Computed values

Calculations on tetragonal Ti4PbBa3O12 in I4mm with PBE yield a mixing energy relative to PbTiO3 and BaTiO3 in the P4mm structure of 2.016 meV per atom.